First-principles data

NaNiO2 (space group Cmcm), no spin
functional: DFT-PBEsol
remark: doubtful: the average over energy may be far from the value at the Fermi level itself, and can even change the other way
near-Fermi-level density of states (DOS, window half-width ≈ 0.4 eV): 0.677 states/eV per atom

ordered W₀.₅Mo₀.₅Al₅ (space group P312), +1% [112̄0] uniaxial strain
functional: DFT-PBEsol
near-Fermi-level density of states (DOS, window half-width ≈ 0.4 eV): 0.193 states/eV per atom
total energy per atom referenced to zero strain: 0.964 meV atom⁻¹
uniaxial stress (+ tensile, − compressive): 2.130 GPa

IrCo2Cu2Al10 (space group P4mm), +3% biaxial strain in the (001) plane
functional: rSCAN
near-Fermi-level density of states (DOS, window half-width ≈ 0.4 eV): 0.401 states/eV per atom

Ti₂CN (space group P3m1), +2.4% [0001] uniaxial strain
functional: DFT-PBE
near-Fermi-level density of states (DOS, window half-width ≈ 0.4 eV): 0.322 states/eV per atom
total energy per atom referenced to zero strain: 7.456 meV atom⁻¹
uniaxial stress (+ tensile, − compressive): 10.52 GPa

silver lithium fluoride (Ag₅LiF₆) (space group P3̄m1)
functional: DFT-PBEsol
remark: doubtful
near-Fermi-level density of states (DOS, window half-width ≈ 0.4 eV): 0.093 states/eV per atom

molybdenum tin sulfide (Mo₆SnS₈) (space group R3̄), -0.8% [0001] uniaxial strain
functional: GFN1-xTB (tight binding)
near-Fermi-level density of states (DOS, window half-width ≈ 0.4 eV): 0.603 states/eV per atom
total energy per atom referenced to zero strain: 0.695 meV atom⁻¹
uniaxial stress (+ tensile, − compressive): -1.417 GPa

Fe₃AsO₇ (space group R3m), in the Fe₃PO₇ lattice
functional: DFT-PBE
near-Fermi-level density of states (DOS, window half-width ≈ 0.4 eV): 0.398 states/eV per atom
spin polarisation in the vicinity of the Fermi level: -6.07 %
largest on-site spin moment: 3.993 Bohr magnetons

Ti4W3IrSi8 (space group Pm), +3% uniaxial strain along [010]
functional: DFT-PBEsol
near-Fermi-level density of states (DOS, window half-width ≈ 0.4 eV): 0.600 states/eV per atom
total energy per atom referenced to zero strain: 6.272 meV atom⁻¹
uniaxial stress (+ tensile, − compressive): 5.219 GPa